{"compound": "zinc-blende GaAs", "space_group": "F-43m", "system": "interstitial W, charge +2, spin 1, about C3v symmetry, nucleus: Ga with 4 As at 2.44 to 2.48 Å, 4.72 Å from the atom with the most spin, mean of 6 alike", "method": "r2SCAN on HSE06 geometries", "remark": "the isotropic part lacks core polarization; in a test radical the isotropic part was over 25% off the all-electron value", "gallium-69 contact hyperfine constant [MHz]": 8.59, "Ga-69 dipolar hyperfine constant A_dip (A∥ = A_iso + 2A_dip) [MHz]": 0.93}
{"compound": "gas-phase oxygen transfer Ir(hfac)(CO) + N2O → IrO(hfac)(CO) + N2", "system": "hfac: hexafluoroacetylacetonate", "method": "transition-state theory with Eckart tunneling on ωB97M-V//ωB97X-D3(BJ)", "remark": "this method missed its lab check on rates; needs a change of spin, so may be far slower; overstated, as the saddle lies below the reactants; strong spin-orbit coupling is left out; a far lower saddle may exist", "log10 of the singlet-channel high-pressure limiting rate coefficient in cm³ molecule⁻¹ s⁻¹ at 100 °C": -13.1, "log10 of the singlet-channel high-pressure limiting rate coefficient in cm³ molecule⁻¹ s⁻¹ at 200 °C": -13.1, "log10 of the singlet-channel high-pressure limiting rate coefficient in cm³ molecule⁻¹ s⁻¹ at 300 °C": -13.1, "log10 of the singlet-channel high-pressure limiting rate coefficient in cm³ molecule⁻¹ s⁻¹ at 400 °C": -13.1}
{"compound": "MeOH adsorbed on bare TaC(100)", "system": "coverage 0.78 per nm², intact", "method": "RPBE", "remark": "the same calculation in r2SCAN+rVV10 missed its lab check", "adsorption energy (negative if bound) [eV]": -0.31}
{"compound": "a bilayer of HfSSe (S-Hf-Se from the bottom) on GaSe midway between AbbA BcA and AbbA CaB stacking", "system": "sites lettered from the bottom, anions in capitals, strained to a common lattice", "method": "DFT-LDA", "remark": "not checked against measurements", "total energy with respect to AbbA BcA stacking [meV per unit cell]": 21.51, "spacing of the atomic planes bounding the van der Waals gap [Å]": 3.113, "electrostatic potential difference (vacuum above minus vacuum below) [mV]": -100.0}
{"compound": "added Ag atom in a-Ta2O5", "system": "charge +1, Fermi level at mid-gap, mean over cells' lowest sites", "method": "r2SCAN meta-GGA", "remark": "not checked against measurements; a learned potential made the glass; the glass settled further in some cells", "heat of solution relative to bulk Ag [eV]": 0.20, "solution energy relative to a free silver atom [eV]": -2.67}
{"compound": "a-In–Ga–Zn–O with cation ratio In:Ga:Zn = 5:1:6", "system": "O atom (bonded to 2 In and 2 Zn at 2.00 to 2.52 Å), defect-free, quenched sample 6", "method": "LAK on r2SCAN geometries", "remark": "such values missed their lab check; a learned potential made the glass", "¹⁷O quadrupolar coupling constant C_Q [MHz]": 6.03}
{"compound": "Al2SiO5 in the amorphous state", "system": "reaction Si-O + H2 → Si-H + H-O of one molecule with one Si-O bond, at one 1.64 Å bond picked as typical, with the attacked Si bonded to 4 O, and the leaving O to 1 Si and 2 Al at angles of 128° and 132° to the bond", "method": "rev-vdW-DF2 on r2SCAN+rVV10 geometries", "remark": "barely checked against measurements; a learned potential made the glass; other bonds change too; probably about 0.2 eV too low, to judge by coupled cluster on molecules; the search is unsure in glasses with a metal", "energy of the activated complex relative to the free gas and the bare glass [eV]": 2.70, "E_act with respect to the molecule's most favorable state next to the bond [eV]": 2.59}
{"compound": "aqueous [Cd(C2H8N2)2(H2O)2]²⁺ ion", "system": "octahedral, singlet, ligand bound by 4 amine N; ligand, in any protonation state: ethylenediamine", "method": "ωB97M-V/SMD//B3LYP-D4 with 12 explicit outer waters", "net intrinsic atomic orbital charge of the outer-sphere water molecules [e]": 0.23}
{"compound": "the gas-phase dissociation Sc(tBu)Cl2 → ScCl2 + tBu", "method": "B2GP-PLYP-D3(BJ)//ωB97X-D3(BJ)", "remark": "not checked against measurements", "bond dissociation energy (BDE) at 0 K [eV]": 2.79}
{"compound": "gas-phase dissociative ionization e⁻ + CrO2(OH)(OtBu) → CrO2(OH)⁺ + OtBu + 2 e⁻", "method": "B2GP-PLYP-D3(BJ)//ωB97X-D3(BJ)", "remark": "not checked against measurements", "thermochemical threshold E_th(0 K) [eV]": 13.28}
{"compound": "amorphous indium gallium oxide with an atomic In:Ga ratio of 1:1", "system": "O atom (bonded to 1 In and 2 Ga; 2.50 Å from the defect) at interstitial H (charge -1; as a hydroxyl; nearest metals Ga at 2.3 Å, Ga at 2.5 Å, In at 2.6 Å, Ga at 2.6 Å and In at 2.9 Å)", "method": "r2SCAN meta-GGA", "remark": "such values missed their lab check; a learned potential made the glass; metals trap two of the electrons, and in HSE06 such forms are almost never as stable as charge +1; includes a lasting rearrangement of the glass", "¹⁷O quadrupolar coupling constant C_Q [MHz]": 4.87, "electric field gradient asymmetry parameter": 0.69}
{"compound": "amorphous As2Se3", "system": "one CO molecule", "method": "r2SCAN on r2SCAN+rVV10 geometries", "remark": "not checked against measurements; a learned potential made the glass", "solution energy at the most stable site (relative to the free gas, negative if bound, median of 5 cells) [eV]": 0.10}
{"compound": "transition state of the gas-phase ligand exchange MoCp2Cl2 + AlCl3 → MoCpCl3 + AlCpCl2", "system": "singlet path, step 2 of 2", "method": "ωB97X-D3(BJ)", "remark": "spin-contaminated", "Mo–C separation for the bond that undergoes scission in the reaction [Å]": 3.13, "Mayer bond index of the Mo-C bond that the reaction cleaves": 0.40, "Al–Cl separation for the bond that undergoes scission in the reaction [Å]": 2.23, "Mayer bond index of the Al-Cl bond that the reaction cleaves": 0.71, "Mo-Cl internuclear distance for the bond formed in going from reactants to products [Å]": 2.46, "MBO(Mo–Cl) for the bond formed during the reaction": 0.67}
{"compound": "ScAl", "space_group": "No. 221", "system": "magnesium substitutional on scandium", "method": "PBEsol on r2SCAN geometries", "remark": "not checked against measurements", "heat of solution of magnesium (references: bulk Mg and bulk Sc) [eV]": 0.89}
{"compound": "amorphous indium zinc oxide with an atomic In:Zn ratio of 1:1", "system": "O atom (bonded to 3 In and 1 Zn; 3.87 Å from the defect) at an O vacancy (charge 0; the missing O was bonded to 1 In and 3 Zn; nearest metals In at 1.9 Å, Zn at 2.0 Å, Zn at 2.3 Å, Zn at 2.4 Å and In at 2.9 Å)", "method": "r2SCAN meta-GGA", "remark": "such values missed their lab check; a learned potential made the glass; it may ionize in a larger cell", "¹⁷O quadrupolar coupling constant C_Q [MHz]": -3.10, "electric field gradient asymmetry parameter": 0.89}
{"compound": "antiferrodistortive SrTiO3", "system": "rhenium substitutional on titanium, net spin 1 μB at charge +2 and 2 μB at charge +1", "method": "HISS + one-dimensional multiphonon theory with HSE06 coupling", "remark": "depends on the cell's size; may include a distortion of the host itself; from an extrapolated curve; such values missed their lab check badly, and real capture can be far faster", "σ_n (direct multiphonon, 300 K, q = +2) [cm²]": 5.2e-15, "direct multiphonon hole capture cross-section at 300 K, charge state +1 [cm²]": 5.7e-21}
{"compound": "bare NiSi(010), in the setting Pnma, whose b is the shortest axis", "system": "recoil ejection of Si from the surface, kick along the outward normal to the Si atom, which has 4 Si-Ni and 1 Si-Si bonds to the surface and lies 0.01 Å below the highest atom, 1.13 nm² cell at 0 K, one trajectory after a recoil of 7.208 eV", "method": "r2SCAN molecular dynamics", "height of the Si atom above its initial position at 7.75 fs [Å]": 0.54, "height of the Si atom above its initial position at 15.96 fs [Å]": 1.07, "height of the Si atom above its initial position at 23.47 fs [Å]": 1.52, "height of the Si atom above its initial position at 33.77 fs [Å]": 2.05, "height of the Si atom above its initial position at 45.98 fs [Å]": 2.56, "height of the Si atom above its initial position at 60.39 fs [Å]": 3.05}
{"compound": "the reaction SiH4* → SiH3* + H* on Ru(0001) precovered with 3.1 Me-amd per nm²", "system": "1.59 nm² cell, Me-amd: N,N'-dimethylacetamidinate", "method": "rev-vdW-DF2", "remark": "this method missed its lab check on clean surfaces' barriers; an adsorbed state may be short-lived; it may split as it lands", "forward activation barrier from the adsorbed reactant [eV]": 0.00}
{"compound": "antipolar orthorhombic Pbca Hf0.5Zr0.5O2", "system": "clamped to the polar phase's (101) plane at +3% biaxial strain, in its own lowest orientation, one quasi-random Hf16Zr16O64 cell", "method": "r2SCAN meta-GGA", "remark": "not checked against measurements", "ΔE vs. polar Pca21 film [meV per formula unit]": 2.1}
{"compound": "HfZrO4", "space_group": "Pc", "system": "W on Hf's site next to interstitial H, polar orthorhombic phase, Hf and Zr in alternate (001) planes, charge 0, spin 1/2, about C1 symmetry, nucleus: O with 1 Hf at 2.10 Å, 1 H at 2.11 Å, 2 Zr at 2.15 to 2.26 Å and 1 W at 2.22 Å, 2.22 Å from the atom with the most spin", "method": "r2SCAN on HSE06 geometries", "remark": "in a test radical the isotropic part was over 25% off the all-electron value", "a_iso(¹⁷O) [MHz]": 2.23, "A_dip(¹⁷O) (A∥ = A_iso + 2A_dip) [MHz]": -2.17}
{"compound": "bixbyite In2O3", "space_group": "No. 206", "system": "interstitial hydrogen neighboring a native oxygen interstitial, net spin 1 μB at charge +2 and 0 μB at charge +1, in a metastable form at charge +2", "method": "DD-r2SCAN", "remark": "the pair isn't bound at some charges; from an extrapolated curve; such barriers missed their lab check, and real ones can be far lower", "Marcus barrier for electron capture in charge state +2 [eV]": 0.33}
{"compound": "Si(110) surface with each outermost Si atom capped by one H atom", "system": "surface Si atom (bonded to 3 Si, and to O of the adsorbate; level with the adsorbate-free surface's top heavy atom) beside reacted HCOOH (turned into CH3O2 (with H from the slab, on Si)), coverage 0.80 per nm²", "method": "r2SCAN ΔSCF on r2SCAN+rVV10 geometries", "remark": "other products may be lower", "Si 2p3/2 BE (vs. E_vac of the adsorbate-free surface, one-point calibration to experiment) [eV]": 104.71, "binding energy offset of the silicon 2p3/2 photoemission peak from the substrate's own peak [eV]": 0.82, "initial-state contribution to the substrate-referenced silicon 2p3/2 binding-energy shift [eV]": 0.41, "Si 2p3/2 core-level shift from the substrate line (final-state part only) [eV]": 0.41}
{"compound": "Ni", "space_group": "Fm-3m", "system": "Zr on Ni's site next to a vacancy of Ni, in the lowest form on its migration path", "method": "DFT (PBEsol)", "remark": "the same calculation in RPBE missed its lab check", "defect relaxation volume [Å^3]": 4.5}
{"compound": "normal As–As bond plus one extra F atom near the interface of Al2O3 with As-terminated GaAs(001)", "system": "1.0 Å into the GaAs from interface 1, the upper As-terminated (001) face of GaAs against Al2O3", "method": "HISS", "remark": "one site in one model; the passivant doesn't stay bonded at the defect; the defect moves or rebonds away from this site; not checked against measurements", "energy gain on capture of a free F atom (positive if bound) without change of the charge state 0 [eV]": 4.55}
{"compound": "α-quartz SiO2", "system": "carbon substitutional on silicon neighboring a zirconium substitutional on silicon, charge +1, spin 1/2, about C1 symmetry, nucleus: C with 3 O at 1.25 to 1.30 Å, part of the defect, 2.61 Å from the atom with the most spin", "method": "DD-PBE0 on HSE06 geometries", "isotropic HFCC for ¹³C [MHz]": -0.23, "b(¹³C) (where A∥ = a + 2b) [MHz]": 1.04, "integrated spin magnetization in the atom's Voronoi volume [electrons]": 0.000}
{"compound": "HfSiO4", "space_group": "I41/amd", "system": "Y on Hf's site next to interstitial H, charge -1, spin 1/2, about C1 symmetry, nucleus: Y with 8 O at 2.22 to 2.41 Å and 1 H at 2.71 Å, part of the defect, 2.71 Å from the atom with the most spin", "method": "PBEsol on HSE06 geometries", "remark": "this charge is never the stable one", "integrated spin magnetization in the atom's Voronoi volume [electrons]": -0.003}
{"compound": "RhSi", "space_group": "No. 62", "system": "cadmium diffusion by exchange with a vacancy, on Si's site, paired with a vacancy of Si, axes b < a < c", "method": "PBEsol on r2SCAN geometries", "remark": "not checked against measurements", "solute–vacancy binding energy (positive = attractive) [eV]": 0.40}
{"compound": "reactant complex for gas-phase oxidative addition of H2O to RuCl2(CO)2 to give RuH(OH)Cl2(CO)2", "system": "singlet", "method": "ωB97M-V//ωB97X-D3(BJ)", "remark": "not checked against measurements", "ΔH_298 with respect to the isolated reactants [kJ mol⁻¹]": -114.4}
{"compound": "reaction Mo((CH3)3CNH)((CH3)3CN)N* → Mo((CH3)3CN)N* + (CH3)3CNH* on Mo/N-terminated β-Mo2N(001)", "method": "RPBE//rev-vdW-DF2", "forward activation barrier from the adsorbed reactant [eV]": 1.15}
{"compound": "InAs", "space_group": "No. 216", "system": "interstitial Li at the intrinsic stacking fault on (111), charge +1", "method": "HSE06 on r2SCAN geometries (VASP)", "remark": "not checked against measurements; uncertain by about 0.005 eV from the potential step across the fault", "minimum segregation energy over sites in the planar fault, for the side of the polar fault on which the defect has the lower energy, negative if bound to the fault [eV]": 0.164, "dopant segregation energy at the most favorable site near the fault, taken from the side of the polar fault with the lower dopant energy, negative values meaning segregation is favored [eV]": -0.003}
{"compound": "sphalerite (ZnS)", "system": "interstitial hydrogen, charge -1, atom: Zn with 1 H at 1.78 Å, 4 S at 2.35 to 2.67 Å and 1 Zn at 2.99 Å, 1.8 Å from the defect", "method": "HSE06 ΔSCF on r2SCAN geometries", "remark": "such values missed their lab check, which had only other elements", "Zn 2p core-level shift (CLS) referenced to the ideal bulk crystal [eV]": -0.85}
{"compound": "(100) face of TiN with no adsorbed species", "system": "one impact of a neutral 5 eV H atom, incident along the normal, on a line that passes 1.08 Å from N at the top and 1.12 Å from Ti 0.2 Å below the top, slab at 0 K", "method": "r2SCAN molecular dynamics", "remark": "one trajectory, not a mean; leaves out the loss to the electrons, which may be larger", "maximum depth d_max of H below the topmost host atom (negative above it) [Å]": -0.06, "projectile–N d_min over the whole run [Å]": 0.88, "projectile–Ti d_min over the whole run [Å]": 1.17}